Simulation summary

substitutional Si on the Ru sublattice at the Σ7 (321)/[1̄11] STGB in CsCl-type RuAl (one solute atom per 1.00 nm²) was studied in DFT (PBEsol) (remark: not checked against measurements), where its ΔE_seg for the lowest-energy segregation site, bulk RuAl substitutional reference (negative = attractive) equals -1.05 eV.

Within RPBE, Mo substituting for Al at the coincidence interface of RuAl(110) with Ta-terminated WC-type TaN(0001) (one solute atom per 1.51 nm², matched at 6:10 surface cells, rotated by 24.7°, TaN strained by 1.6% and -0.5%) (remark: not checked against measurements; an idealized interface, with no sites tried inside the TaN) is found to have a ΔE_seg for the lowest-energy segregation site, bulk RuAl substitutional reference (negative = attractive) of 0.06 eV.

Ni substituting for Al at the RuAl(110)/Si-terminated 3C-SiC(111) coincidence interface (substituting on the most open Al site, one solute atom per 1.64 nm², matched at 13:20 surface cells, rotated by 16.1°, SiC strained by 0.8% and -1.3%) was studied in DFT (r2SCAN) (remark: not checked against measurements; an idealized interface, with no sites tried inside the SiC), where its segregation energy relative to a substitutional site in bulk RuAl (negative = favorable segregation) equals -0.12 eV.

Within RPBE, the RuAl(110)/O-terminated α-quartz SiO₂(0001) coincidence interface with Ni substituted on Ru sites (one solute atom per 1.26 nm², matched at 10:6 surface cells, rotated by 0°, SiO2 strained by 1.1% and -1%) (remark: not checked against measurements; an idealized interface, with no sites tried inside the SiO2; the partner has distorted; the host has moments that may be an artifact; the interface was relaxed in a higher electronic state) is found to have a ΔE_seg for the lowest-energy segregation site, bulk RuAl substitutional reference (negative = attractive) of -0.66 eV.

Ni substituting for Al at the RuAl(110)/Ti-terminated TiN(111) coincidence interface (substituting for Al 1.5 Å from the interface plane, one solute atom per 1.64 nm², matched at 13:21 surface cells, rotated by 11.3°, TiN strained by 1.7% and -1.2%) was studied in DFT (r2SCAN) (remark: not checked against measurements; an idealized interface, with no sites tried inside the TiN), where its segregation energy relative to a substitutional site in bulk RuAl (negative = favorable segregation) equals -0.30 eV.